Calculated properties

TaFeNi [Imma] by r2SCAN -> resistivity × MFP, worst axis 15.9 ×10⁻¹⁶ Ω m²
Ca2MnSbO6 [P-1] by r2SCAN+U shifted to the HSE06 gap -> n_∞ 2.03, clamped-ion dielectric permittivity ε(∞) 4.11, RI at 589 nm 2.11, long-wavelength refractive-index anisotropy 0.086, optical birefringence at 589 nm 0.088, E_onset (direct absorption, α = 1/μm) 2.80 eV
BeNa4Br6 [Cc, no. 9] by r2SCAN+rVV10 -> cell volume per atom 29.0 Å³ per atom
K2Sb2Te3Se [P1, no. 1] by r2SCAN+rVV10 -> band center ε_5s − E_VBM of occupied Te states -10.20 eV, number of 5p electrons per tellurium atom in filled states 4.6, band center ε_5p − E_VBM of occupied Te states -1.55 eV, number of 4p electrons per selenium atom in filled states 4.7, band center ε_4p − E_VBM of occupied Se states -1.87 eV
ZrAgNaTe3 [P21/m, no. 11] by r2SCAN+rVV10 -> ΔE(VB1–VB2) 0.18 eV
SnP4O12 [C2/c, no. 15] by HSE06 -> computed smallest valence-to-conduction band separation at the same k-point 5.75 eV, computed band gap including spin-orbit coupling 5.75 eV, computed smallest direct gap including spin–orbit coupling (SOC) 5.75 eV
CuPtYCa [F-43m, no. 216] by r2SCAN -> number of 4d electrons per yttrium atom in filled states 2.3, yttrium 4d band centre (filled states only, Fermi level at zero) -2.36 eV, number of 5d electrons per platinum atom in filled states 9.2, platinum 5d band centre (filled states only, Fermi level at zero) -3.31 eV, number of 3d electrons per copper atom in filled states 9.8, copper 3d band centre (filled states only, Fermi level at zero) -2.99 eV
Pt6Y2Si [C2/m, no. 12] by r2SCAN -> N(E_F) 0.34 per eV per atom
Cs2Eu(CO3)2 [R-3m] by HSE06 -> computed band gap 2.94 eV
NbLiRb2Cl6 [C2/m, no. 12] by r2SCAN+rVV10 -> enthalpy of formation -2.01 eV/atom
Sn7Mn5 [I4mm, no. 107] by r2SCAN -> cell volume per atom 21.2 Å³ per atom
Zn4LaSr [P6/mmm, no. 191] by r2SCAN -> CIELAB lightness L* 79, a* (CIELAB colour) 1, b* value 2, CIELAB chroma 2
Zr3La4O12 [P-1, no. 2] by r2SCAN with spin–orbit coupling -> spin-orbit-induced spin splitting in the valence band 0.00 meV, coefficient α of the SOC-induced valence-band spin splitting 0.00 eV Å, CB spin splitting 0.00 meV, SOC-induced spin-splitting parameter α (conduction band) 0.00 eV Å
Ba2FeB2O6 [P-1, no. 2] by r2SCAN+U -> net magnetization 0.00 μ_B/atom
U2VSe6 [C2/m] by r2SCAN+rVV10 -> computed band gap 0.00 eV
ordered Zr0.25Ti0.75Ni3 [P4/mmm, no. 123] by r2SCAN -> reflectance dip wavelength 530 nm, dip reflectivity R_dip 63 %